At the RPBE ΔSCF on r²SCAN+rVV10 geometries level, a surface Co atom (bonded to 9 Co, and to 2 C of the adsorbate; 0.1 Å above the adsorbate-free surface's top heavy atom; one of 2 alike) beside intact adsorbed Pt(MeCp)Me3 on adsorbate-free Co (0001) facet (adsorbed at a surface density of 1.19 × 10¹⁴ per cm²) (remark: its lab check passed, but had no case like this; its calibration, in a metal, may not carry over; at best metastable, as a reacted form is lower; about the mean of a spin-split line) shows a core-level Co 2p3/2 binding energy (from the Fermi level, calibrated to one measured line) of 778.13 eV.

According to r²SCAN ΔSCF on r²SCAN+rVV10 geometries, a Co atom (bonded to 5 C and Co) of intact adsorbed dicobalt hexacarbonyl tert-butylacetylene on clean α-Al2O3(0001) surface (adsorbed at a surface density of 0.73 × 10¹⁴ per cm²) (remark: its lab check passed, but had no case like this; its calibration, in a metal, may not carry over; a bond of the surface opens; less sure for a transition metal in a compound) has a core-level Co 2p3/2 binding energy (from the vacuum level of the adsorbate-free surface, calibrated to one measured line) of 786.87 eV.

According to r²SCAN ΔSCF on r²SCAN+rVV10 geometries, a Co atom (bonded to 7 C, and to Ir of the surface) of intact adsorbed CoCp(CO)2 on Ir(111)-(2×2) with 0.25 ML of O in fcc sites (adsorbed at a surface density of 0.98 × 10¹⁴ per cm²) (remark: its lab check passed, but had no case like this; its calibration, in a metal, may not carry over; at best metastable, as a reacted form is lower; a bond of the surface opens; less sure for a transition metal in a compound) has a core-level Co 2p3/2 binding energy (from the Fermi level, calibrated to one measured line) of 778.95 eV.